DFT results

Within r²SCAN, AuIn8Sn2 (space group No. 12) (remark: metallic, and in good metals electrons carry most of the heat) is found to have a Pugh ratio (K/G) of 4.69, a longitudinal wave velocity of 2.69 km s⁻¹, a shear-wave speed cs of 1.09 km s⁻¹, a mean acoustic wave velocity of 1.24 km s⁻¹, a Debye temperature (ΘD) of 124 K and an amorphous limit of the lattice thermal conductivity of 0.31 W/(m K). Within r²SCAN, PbCd(BO3)2 (space group No. 148) is found to have an electron DOS effective mass of 0.57 m0, a 300 K effective density of conduction-band states NC of 1.1e+19 per cm³, an energy distance from the lowest conduction band to the next of 4.05 eV, a hole mass of 1.6 m0, a density of states effective mass of holes of 5.1 m0 and an effective valence band density of states (300 K) of 2.9e+20 per cm³. Within r²SCAN+U, MnOF (space group No. 12) is found to have a net magnetic moment μ of 0.0 μ_B/atom. NbPd5P (space group No. 123) was studied in r²SCAN, where its niobium 4d density of states at the Fermi energy per eV per niobium atom equals 2.03, its palladium 4d density of states at the Fermi energy per eV per palladium atom equals 0.32 and its phosphorus 3p density of states at the Fermi energy per eV per phosphorus atom equals 0.46. CaLaAuTe3 (space group No. 11) was studied in r²SCAN+rVV10, where its band gap pressure coefficient equals -43.3 meV/GPa, its calculated slope of Eg versus the natural logarithm of volume equals 1.66 eV, its calculated volume deformation potential of the minimum direct band gap equals 1.45 eV and its bulk modulus −V(∂P/∂V) equals 38.5 GPa. Within r²SCAN, yttrium fluoroselenide (space group No. 194) is found to have a distance between the nearest yttrium and fluorine atoms of 2.36 angstrom and a distance between the nearest yttrium and selenium atoms of 2.84 angstrom. Y2AuC (space group No. 194) was studied in r²SCAN, where its electric field gradient (EFG) Vzz at yttrium nuclei equals 2.31 ×10²¹ V/m², its yttrium electric field gradient (EFG) asymmetry parameter equals 0.00, its electric field gradient (EFG) Vzz at carbon nuclei equals 0.59 ×10²¹ V/m² and its carbon electric field gradient (EFG) asymmetry parameter equals 0.00. Within HSE, PbSn(PO4)2 (space group No. 14) is found to have a calculated bandgap energy of 5.7 eV. Within r²SCAN+rVV10, Y3In3ZrTe8 (space group R-3m) is found to have an atomic volume of 34 Å³/atom. Within r²SCAN+rVV10, C8H4MnO4 (space group P2/c) is found to have an energy above the hull (EAH) of 187 meV/atom, an atomization energy per atom of 5.63 eV/atom and a volumetric mass density of 2.11 g/cm³. Y2SnSe (space group No. 141) was studied in r²SCAN+rVV10, where its shear modulus equals 41.9 GPa, its Young's modulus equals 104 GPa, its Poisson's coefficient ν equals 0.24, its volumetric mass density equals 5.78 g/cm³, its bulk modulus −V(∂P/∂V) equals 67.6 GPa and its universal anisotropy factor AU equals 1.2. Within r²SCAN+rVV10, K6O2S (space group No. 12) is found to have a calculated bandgap energy of 0.9 eV. PtS2 (space group P21/c) was studied in r²SCAN+rVV10, where its stiffness matrix element C46 equals -17.6 GPa. Within r²SCAN, Co4GeN (space group No. 15) is found to have an electric field gradient (EFG) Vzz at germanium nuclei of 7.43 ×10²¹ V/m², a germanium electric field gradient (EFG) asymmetry parameter of 0.25, a Ge quadrupolar coupling magnitude of 35.2 MHz, a highest-frequency Ge NQR line of 5.84 MHz, an electric field gradient (EFG) Vzz at nitrogen nuclei of -1.15 ×10²¹ V/m² and a nitrogen electric field gradient (EFG) asymmetry parameter of 0.59. Within r²SCAN, HfGa2 (space group No. 141) is found to have a D(EF) with spin-orbit interaction of 0.30 per eV per atom. Within r²SCAN+U, NaMgPuCl6 (space group No. 163) is found to have a Pu 6d orbital occupancy per atom of 1.8, a Pu 5f orbital occupancy per atom of 5.2, a Pu 5f-band center vs. VBM (occupied states) of -0.56 eV, a Cl 3p orbital occupancy per atom of 5.5 and a Cl 3p-band center vs. VBM (occupied states) of -2.81 eV. Within r²SCAN, LaRh2O6 (space group P-31m) is found to have an average Bader volume of La of 19.2 Å3, an average Bader volume of Rh of 10.5 Å3 and an average Bader volume of O of 13.3 Å3. Ca3NiP4 (space group No. 71) was studied in r²SCAN, where its minimum P–P interatomic distance equals 2.24 angstrom, its distance between the nearest nickel and phosphorus atoms equals 2.25 angstrom and its distance between the nearest calcium and phosphorus atoms equals 2.88 angstrom. Within r²SCAN+U+rVV10, CsYCrCl6 (space group No. 5) is found to have an E(VB) − E(VB−1) in the spin channel of the valence-band maximum of 0.92 eV and an energy offset to the valence-band maximum of the other spin channel of 2.44 eV. MgCuAl3 (space group No. 62) was studied in r²SCAN, where its CIE L* equals 88, its CIELAB a* (+ red, − green) equals 1, its b* coordinate in CIELAB colour space equals -2 and its chroma C* equals 3. KBiZn2Cl8 (space group No. 148) was studied in r²SCAN+rVV10, where its distance between the nearest zinc and chlorine atoms equals 2.18 angstrom, its distance between the nearest bismuth and chlorine atoms equals 2.72 angstrom and its distance between the nearest potassium and chlorine atoms equals 3.57 angstrom. Cu2GeTe2S (space group No. 44) was studied in r²SCAN (remark: metallic, and in good metals electrons carry most of the heat), where its Pugh ratio (K/G) equals 2.35, its longitudinal wave velocity equals 4.11 km s⁻¹, its shear-wave speed cs equals 2.14 km s⁻¹, its mean acoustic wave velocity equals 2.40 km s⁻¹, its Debye temperature (ΘD) equals 248 K and its amorphous limit of the lattice thermal conductivity equals 0.57 W/(m K). Gd3VO5(OH)3 (space group No. 11) was studied in r²SCAN+U, where its Gd 5d orbital occupancy per atom equals 1.2, its Gd 5d-band center vs. VBM (occupied states) equals -4.33 eV, its Gd 4f orbital occupancy per atom equals 7.1, its Gd 4f-band center vs. VBM (occupied states) equals -3.90 eV, its V 3d orbital occupancy per atom equals 3.0 and its V 3d-band center vs. VBM (occupied states) equals -3.70 eV. Within r²SCAN+rVV10, C36H38N4O2 (space group No. 5) is found to have an average Bader volume of C of 9.8 Å3, an average Bader volume of H of 6.7 Å3, an average Bader volume of O of 14.2 Å3 and an average Bader volume of N of 14.1 Å3. Within r²SCAN, Hf4PdGa (space group I422) is found to have a CIE L* of 79, a CIELAB a* (+ red, − green) of 2, a b* coordinate in CIELAB colour space of 9 and a chroma C* of 9. NaSb3O4Br2 (space group No. 38) was studied in r²SCAN + spin-orbit coupling, where its valence-band spin splitting equals 13 meV, its SOC-induced conduction-band spin splitting equals 72 meV and its k-linear conduction-band spin-splitting coefficient equals 0.75 eV Å. CaLa2Bi9 (space group No. 123) was studied in r²SCAN+rVV10, where its maximum ρλ over the transport axes equals 19.2 ×10⁻¹⁶ Ω m². Within r²SCAN, SrIrPtGa2 (space group No. 129) is found to have a real part of the dielectric function at 633 nm of -6.2 and an imaginary part of the relative permittivity at 633 nm of 16. Within r²SCAN, LaHf2N3 (space group No. 164) is found to have an atomic volume of 13 Å³/atom. Within r²SCAN, RhIrO4 (space group Cmmm) is found to have a distance between the nearest iridium and oxygen atoms of 1.92 angstrom and a distance between the nearest rhodium and oxygen atoms of 1.98 angstrom. Na2PO2N (space group No. 36) was studied in r²SCAN, where its CBM effective mass equals 0.52 m0. Within r²SCAN+rVV10, lanthanum sesquiselenide (space group No. 62) is found to have a stiffness matrix element C11 of 119 GPa, a stiffness matrix element C12 of 41.6 GPa, a stiffness matrix element C13 of 50.1 GPa, a stiffness matrix element C22 of 117 GPa, a stiffness matrix element C23 of 45.4 GPa and a stiffness matrix element C33 of 84.6 GPa.